DFT results

Q: What does vdW-DF-C09 give for BaLiSn [P63/mmc]?
A: The volume is 31.3 Å³ per atom.

Task: estimate the r2SCANh result for TiSi2O6 [P-31m].
Answer: calculated smallest direct gap 3.752 eV

Q: What does r2SCAN give for SrSc2O4 [Fd-3m] (remark: without LO-TO splitting)?
A: The highest zone-center phonon is 639 cm⁻¹.

Task: estimate the r2SCAN result for Li2PbGeTe2SSe [Cm].
Answer: volume 26.9 Å³ per atom

Measurements on CaTa2O6 (phase not stated) find a band gap of 4.0 eV.
Task: estimate the DD-RSH-CAM result for CaTa2O6 [P4/mmm].
Answer: calculated band gap 4.37 eV

Q: What does PBEsol give for lutetium oxyselenide (Lu2O2Se) [P-3m1]?
A: The lowest optical phonon at the zone centre (negative if imaginary) is 101.3 cm⁻¹, the mean lattice thermal conductivity at 300 K is 14.54 W/(m K), the lattice thermal conductivity across the c axis at 300 K is 16.55 W/(m K), the lattice thermal conductivity along the c axis at 300 K is 10.51 W/(m K) and the mean lattice thermal conductivity at 300 K with a single isotope of each element is 15.03 W/(m K).

Task: estimate the r2SCAN result for MnPtCu2 [I4/mmm].
Answer: volume 13.2 Å³ per atom

Q: What does r2SCAN give for Ga3AlSeTe2S3 [Cm]?
A: The mean distance from Te to its 2 nearest neighbours is 2.560 Å and the mean distance from S to its 2 nearest neighbours is 2.343 Å.

Task: estimate the HSE06 result for TaCo2Ga [I4/mmm].
Answer: calculated band gap 0.00 eV

Task: estimate the PBEsol result for rock-salt hafnium nitride (sheared by +1.8% between the [001] and [110] axes).
Answer: lowest optical phonon at the zone centre (negative if imaginary) 510.7 cm⁻¹

Task: estimate the r2SCAN+rVV10 result for PtNi2Ga3 [P4/mmm].
Answer: density of states within about 0.2 eV of the Fermi level 0.411 states/eV per atom

Q: What does vdW-DF3-opt1 give for CaGaAlS4 [P4/nbm]?
A: The electron effective mass is 0.35 electron masses.